Calculated properties

Ti2Mo2GeSi [P4mm, No. 99] (on the lattice of Ti2V2GeSi) was studied in OFR2, where its calculated band-gap energy equals 0.0 eV.
MgZnS2 [P3m1, No. 156] (+1% uniaxial strain along [1-100]) was studied in RS-DDH, where its calculated band-gap energy equals 4.1 eV.
Within DFT-PBEsol, chalcopyrite cadmium germanium diphosphide is found to have a c44 of 49.50 GPa, a Γ-point frequency of the computational cell's topmost phonon branch of 377.1 cm-1, a VRH Poisson's ratio of 0.284, a longitudinal acoustic velocity (polycrystalline average) of 5.151 km s⁻¹, an aggregate shear-wave velocity VS of 2.827 km s⁻¹ and a Debye characteristic temperature from elastic data of 334.0 K. Experiment gives it a Debye temperature of 340 K (chalcopyrite).
Within SevenNet-0+D3(BJ) (machine-learned potential), Mg2GeS4 [Fd-3m, No. 227] is found to have an incompressibility of 78 GPa.